r2SCAN with semicore states run on amorphous InGaZnO4, O atom (bonded to 3 In and 1 Ga at 2.03 to 2.50 Å), pristine, quenched model 4 (remark: such values missed their lab check; a learned potential made the glass) finished: ¹⁷O C_Q = 5.11 MHz